First-principles data

GGA-PBEsol run on RbCdIrBr4Cl2 (C2) finished: bulk modulus = 16 GPa
SevenNet-l3i5 (machine-learned potential) run on BiScO2S (P4mm) finished: bulk modulus = 90 GPa
GGA-PBEsol run on SrCdC2N4 (R-3m), 1 + 1 superlattice finished: bulk modulus = 77 GPa
GGA-PBEsol run on Ga3AlP2Bi2 (Amm2) finished: bulk modulus = 57 GPa
GGA-PBEsol run on InAl3Ga3P4Sb3 (Cm) finished: bulk modulus = 65 GPa
GGA-PBEsol run on Rb4BeAs2 (R-3m) finished: bulk modulus = 15 GPa
EAM (force field) run on PdPtAuCu2 (Cm) finished: bulk modulus = 173 GPa
GGA-PBEsol run on CdHgZn4S6 (P3m1) finished: bulk modulus = 70 GPa
r²SCAN run on MgLu2HfO6 (R-3) finished: bulk modulus = 128 GPa
HSE run on TiTaWGa (F-43m) finished: bulk modulus = 197 GPa
GGA-PBEsol run on Li2BaTe2 (P-3m1) finished: bulk modulus = 29 GPa
GGA-PBEsol run on BeCdSi2As4 (I-4) finished: bulk modulus = 74 GPa
GGA-PBEsol run on IrRhIn2 (Pmmm) finished: bulk modulus = 187 GPa
rVV10 run on ZrTiSe2Te2 (P3m1) finished: bulk modulus = 32 GPa
SevenNet-0 (machine-learned potential) run on ZnGe2O5 (C2/c) finished: bulk modulus = 145 GPa
GGA-PBEsol run on Mg2ScZn6 (P6/mmm) finished: bulk modulus = 72 GPa